| crystal | functional | remark | result |
|---|---|---|---|
| Fm-3m PbS(110) grown on Cmcm InVO4(001) | r2SCAN+rVV10 | - | interfacial work of separation 1.03 J m-2; shortest nearest-neighbour distance across the interface 2.32 angstrom; interfacial dipole -0.04 eV |
| a-Y0.9Al0.1O1.5/4H-SiC heterojunction | DFT-r2SCAN | a learned potential made the glass | density of the dielectric 4.790 g cm⁻³; electronic dielectric constant of the gate insulator 3.676 |
| Pbca HfO2(010) on P-3m1 Ge2Sb2Te5(0001) | r2SCAN+rVV10 | - | interfacial work of separation 0.41 J m-2; shortest nearest-neighbour distance across the interface 2.91 angstrom; interfacial dipole 0.62 eV |
| InAs0.6875Sb0.3125/InAs0.5Sb0.5 on InAs0.6875Sb0.3125(110) | HSE06 with spin–orbit coupling | a layer has next to no gap | ΔEc (InAs0.5Sb0.5 relative to InAs0.6875Sb0.3125) 0.255 eV; ΔEv (InAs0.6875Sb0.3125 relative to InAs0.5Sb0.5) -0.153 eV; calculated Eg(InAs0.6875Sb0.3125) 0.000 eV; calculated Eg(InAs0.5Sb0.5) 0.102 eV |
| P61 In2Se3(10-10) on C2/m MgMoO4(010) | r2SCAN+rVV10 | - | interfacial work of separation 0.26 J m-2; shortest nearest-neighbour distance across the interface 2.24 angstrom; interfacial dipole 0.68 eV |
| P-6m2 WC(10-10) grown on Im-3 IrP3(100) | r2SCAN+rVV10 | this method failed a lab check: work of separation | interfacial work of separation 3.01 J m-2 |
| Si0.4375Ge0.4375Sn0.125/Ge heterojunction (substrate: Ge(001)) | HSE06 with spin–orbit coupling | - | ΔEc (Ge relative to Si0.4375Ge0.4375Sn0.125) 0.090 eV; ΔEv (Si0.4375Ge0.4375Sn0.125 relative to Ge) -0.144 eV; calculated Eg(Si0.4375Ge0.4375Sn0.125) 0.770 eV; calculated Eg(Ge) 0.716 eV |
| ZrRu on GaP(100) | DFT-r2SCAN | - | interfacial energy 0.33 J m-2 |
| Hf on Cd2SeTe(001) | DFT-r2SCAN | - | interfacial energy -0.31 J m-2 |
| Pa-3 PtP2(110) grown on F-43m InSb(110) | r2SCAN+rVV10 | - | interfacial work of separation 1.25 J m-2; shortest nearest-neighbour distance across the interface 2.53 angstrom; interfacial dipole 0.96 eV |
| Ibam Na3AgO2(110) grown on Imma Zn2SnO4(001) [spinel (100)] | r2SCAN+rVV10 | - | interfacial work of separation 1.76 J m-2; shortest nearest-neighbour distance across the interface 1.99 angstrom; interfacial dipole -2.55 eV |
| Fe(110) on YF3(010) (β-YF3 structure) | r2SCAN+rVV10 with HSE06 band edges | - | φBn 3.45 eV |
| PtSSe/MgPSe3 van der Waals heterostructure | r2SCAN+rVV10 with HSE06 band edges | this method failed a lab check: barrier for holes | ΔEv (MgPSe3 relative to PtSSe) -0.632 eV |
| Pb0.5Sr0.5ZrO3/LaLu0.75Sc0.25O3 heterojunction (substrate: LaLu0.75Sc0.25O3(001)) | a dielectric-dependent hybrid with spin–orbit coupling | - | ΔEv (Pb0.5Sr0.5ZrO3 relative to LaLu0.75Sc0.25O3) 0.406 eV; calculated Eg(Sr0.5Pb0.5ZrO3) 4.373 eV; calculated Eg(LaSc0.25Lu0.75O3) 6.296 eV |
| Fm-3m ZrO2(111)/P6_3mc AlN(0001)A junction | r2SCAN+rVV10 with HSE06 band edges | - | ΔEv (ZrO2 relative to AlN) -0.89 eV; ΔEc (ZrO2 relative to AlN) -1.54 eV |
| P4/mmm TiAl(101) grown on C2/c Ta2O5(100) | r2SCAN+rVV10 | this method failed a lab check: work of separation | interfacial work of separation 2.20 J m-2 |